Computed values

| formula | space group | system | lab value | method | result |
|---|---|---|---|---|---|
| Sc4As3 | Pnma | - | - | r²SCAN+rVV10 | D_calc 4.53 g cm⁻³; decomposition energy (negative if stable) 127 meV per atom; energy of cohesion 5.01 eV atom⁻¹; DOS(E_F) 0.70 per eV per atom |
| InB | P2/m | - | - | r2SCAN | D_calc 6.07 g cm⁻³; energy of cohesion 4.24 eV atom⁻¹; DOS(E_F) 0.25 per eV per atom |
| NiPd | R-3m | - | - | r2SCAN | D_calc 10.44 g cm⁻³; decomposition energy (negative if stable) 49 meV per atom; energy of cohesion 4.34 eV atom⁻¹; DOS(E_F) 0.49 per eV per atom |
| layered perovskite Sr2MoO4 | - | - | - | r2SCAN | D_calc 5.61 g cm⁻³; decomposition energy (negative if stable) -7 meV per atom; energy of cohesion 5.69 eV atom⁻¹; DOS(E_F) 0.14 per eV per atom |
| Sr3Sn3N4 | C2 | spin-unpolarized | - | r2SCAN | D_calc 5.15 g cm⁻³; energy of cohesion 3.91 eV atom⁻¹; DOS(E_F) 0.016 per eV per atom |
| NaNi3Te2O12 | P-3 | - | - | r2SCAN | D_calc 5.38 g cm⁻³; decomposition energy (negative if stable) 58 meV per atom; energy of cohesion 4.03 eV atom⁻¹; DOS(E_F) 0.37 per eV per atom |
| CaSi2O5 | Pbam | - | - | r2SCAN | D_calc 3.84 g cm⁻³; decomposition energy (negative if stable) 141 meV per atom; energy of cohesion 6.24 eV atom⁻¹ |
| La2AlWN5 | P21/m | - | - | r2SCAN | D_calc 6.35 g cm⁻³; decomposition energy (negative if stable) 180 meV per atom; energy of cohesion 6.10 eV atom⁻¹ |
| ScGe3 | Cmmm | - | - | r2SCAN | D_calc 5.90 g cm⁻³; energy of cohesion 4.30 eV atom⁻¹; DOS(E_F) 0.33 per eV per atom |
| triiron tetraoxide | C2/m | - | Fe3O4 (magnetite, Fd-3m): density 5100 kg/m³ (293 K) | r²SCAN+U | D_calc 5.02 g cm⁻³ |
| ordered Sr0.6Ca0.4O | Cmmm | - | - | r2SCAN | D_calc 4.27 g cm⁻³; decomposition energy (negative if stable) 109 meV per atom; energy of cohesion 5.34 eV atom⁻¹ |
| Cu3TcO4 | P-43m | - | - | r²SCAN+U | D_calc 5.95 g cm⁻³ |
| PtSiSb2 | Cmc21 | - | - | r²SCAN+rVV10 | D_calc 8.82 g cm⁻³; decomposition energy (negative if stable) 26 meV per atom; energy of cohesion 4.50 eV atom⁻¹; DOS(E_F) 0.03 per eV per atom |
| CuCoCr2Te6 | P-4m2 | - | - | r²SCAN+rVV10 | D_calc 6.73 g cm⁻³; decomposition energy (negative if stable) 29 meV per atom; energy of cohesion 3.47 eV atom⁻¹; DOS(E_F) 0.33 per eV per atom |
| Pr2Cd3Sb4 | Cmcm | spin-unpolarized | - | r²SCAN+rVV10 | D_calc 7.69 g cm⁻³; DOS(E_F) 0.471 per eV per atom |
| AgBi3 | P-1 | - | - | r²SCAN+rVV10 | D_calc 9.99 g cm⁻³; decomposition energy (negative if stable) 31 meV per atom; energy of cohesion 2.67 eV atom⁻¹; DOS(E_F) 0.18 per eV per atom |
| Ca3LaAs3 | R3c | - | - | r²SCAN+rVV10 | D_calc 4.39 g cm⁻³; decomposition energy (negative if stable) 5 meV per atom; energy of cohesion 4.38 eV atom⁻¹ |
| BaTaAg | P63/mmc | - | - | r2SCAN | D_calc 7.47 g cm⁻³; decomposition energy (negative if stable) 1109 meV per atom; energy of cohesion 3.36 eV atom⁻¹; DOS(E_F) 0.54 per eV per atom |
| SrGa2Sn3 | Pnma | - | - | r2SCAN | D_calc 5.76 g cm⁻³; decomposition energy (negative if stable) 4 meV per atom; energy of cohesion 3.22 eV atom⁻¹; DOS(E_F) 0.01 per eV per atom |
| Ge3Sb4 | P21/m | - | - | r²SCAN+rVV10 | D_calc 5.98 g cm⁻³; decomposition energy (negative if stable) 33 meV per atom; energy of cohesion 3.30 eV atom⁻¹; DOS(E_F) 0.07 per eV per atom |
| Ca2Y2O5 | Pbam | - | - | r2SCAN | D_calc 4.40 g cm⁻³; decomposition energy (negative if stable) 55 meV per atom; energy of cohesion 6.48 eV atom⁻¹ |
| TiAuP | P21/m | spin-unpolarized | - | r²SCAN+rVV10 | D_calc 9.46 g cm⁻³; energy of cohesion 4.94 eV atom⁻¹; DOS(E_F) 0.39 per eV per atom |
| RuNF2 | P21/c | - | - | r²SCAN+rVV10 | D_calc 5.57 g cm⁻³; decomposition energy (negative if stable) 101 meV per atom; energy of cohesion 4.47 eV atom⁻¹; DOS(E_F) 0.32 per eV per atom |
| CsNa2YBi2 | P1 | - | - | r2SCAN | D_calc 4.69 g cm⁻³; decomposition energy (negative if stable) 50 meV per atom; energy of cohesion 2.62 eV atom⁻¹ |
| Ag4RuO5 | P-1 | - | - | r2SCAN | D_calc 6.97 g cm⁻³; decomposition energy (negative if stable) 19 meV per atom; energy of cohesion 3.66 eV atom⁻¹ |
| W3RhP2 | P42/mmc | - | - | r²SCAN+rVV10 | D_calc 13.51 g cm⁻³; decomposition energy (negative if stable) 204 meV per atom; energy of cohesion 6.58 eV atom⁻¹; DOS(E_F) 0.46 per eV per atom |
| Bi2Mg10Te7 | Cmc21 | - | - | r²SCAN+rVV10 | D_calc 4.17 g cm⁻³; energy of cohesion 2.93 eV atom⁻¹ |
| InCrO3 | R-3 | - | - | r²SCAN+U | D_calc 6.36 g cm⁻³ |
| Zn3O2Se | Cc | - | - | r²SCAN+rVV10 | D_calc 5.84 g cm⁻³; decomposition energy (negative if stable) 105 meV per atom; energy of cohesion 3.52 eV atom⁻¹ |
| BaSrYBiO6 | P42/n | - | - | r2SCAN | D_calc 6.68 g cm⁻³; decomposition energy (negative if stable) 11 meV per atom; energy of cohesion 5.39 eV atom⁻¹ |
| InTi4N5 | I4/m | - | - | r2SCAN | D_calc 6.15 g cm⁻³; decomposition energy (negative if stable) 245 meV per atom; energy of cohesion 5.86 eV atom⁻¹; DOS(E_F) 0.42 per eV per atom |
| rhombohedral LaAlO3 | R-3c | - | density 6.51 g/cm³ (pseudocubic perovskite, single crystal, 298 K) | r2SCAN | D_calc 6.52 g cm⁻³; decomposition energy (negative if stable) -69 meV per atom; energy of cohesion 6.82 eV atom⁻¹ |